DFT results

* Ti3N2 (Immm), (105) surface: r2SCAN+rVV10 work function φ 3.19 eV
* telluropalladinite (Pd9Te4), (011) surface plane: r2SCAN work function φ 4.68 eV
* NdNi2In intermetallic (Pmma, no. 51), (001) surface plane, nonmagnetic calculation: r2SCAN work function φ 3.76 eV
* zirconium indium carbide Zr3InC (Pm-3m, no. 221), (111) surface plane: r2SCAN work function φ 4.40 eV